Computed values

Crystal, Space group, System, Theory, Result, expt.
Fe₄Ni, Fmmm, -, r2SCAN, K_0 181 GPa, "Fe0.8Ni0.2 (alloy, ε (hcp), P63/mmc): bulk modulus = 171.8 GPa (high-pressure phase, extrapolated to zero pressure, diamond-anvil XRD)"
Sr₇GeTa₃₂O₈₈, P312, -, r2SCAN with spin-orbit coupling, r2SCAN+SOC band gap 3.42 eV, -
wurtzite GaP, -, -, PBEsol, magnetization M 0.0 μB per atom, -
(103)-oriented Sc₄Co₃Ru surface, P4/mmm, -, r2SCAN, surface energy γ 2.1 J/m^2, -
Hg₅SeS₄, R3m, -, r2SCAN, magnetization M 0.0 μB per atom, -
Ba₂CrSbO₆, P6₃/mmc, -, r2SCAN, largest local moment 2.32 μB; spontaneous magnetization 0.00 T; energy of the lowest non-ferromagnetic order relative to the ferromagnetic state -73 meV per magnetic atom, -
chalcopyrite LiGaTe₂, -, -, r2SCAN, heat of formation -0.7 eV per atom, -
Zr2N2S, P63/mmc, -, "the study of doping limits (r2SCAN, against HSE06's band edges)", E_C − E_F at the n-type doping limit -1.38 eV; p-type pinning level E_pin − E_VBM 0.10 eV, -
(112̄1)-oriented SrPd₃In₂ surface, P6/mmm, -, r2SCAN+rVV10, workfunction 4.1 eV, -
(112)-oriented TaCo₂B₂ surface, I4/mmm, -, r2SCAN, O adsorption energy (r2SCAN) -1.484 eV, -
chalcopyrite CuGaS₂, I4̄2d, -, HSE06, computed direct gap E_g^dir 2.14 eV; computed E_gap with SO coupling 2.14 eV, "band gap = 2.4 eV, band gap = 2.4 eV (chalcopyrite, 300 K)"
(100)-oriented Ruddlesden–Popper Ca₃Mn₂O₇ surface, Cmc2₁, -, r2SCAN, semilocal electron affinity χ = E_vac − E_C 2.74 eV; E_vac − E_VBM (semilocal DFT) 4.18 eV, -
CsHg₃, P6₃/mmc, -, r2SCAN+rVV10, K_0 15 GPa, -
Fe5Pt3, Cmmm, (221) surface, RPBE, RPBE ΔE_ads(*O) -0.605 eV, -
(041)-oriented W₇Mo₅ surface, Cmmm, -, r2SCAN, workfunction 4.3 eV, -
(312)-oriented Sc₃IrSi₃ surface, Pnma, -, r2SCAN, surface energy γ 1.7 J/m^2, -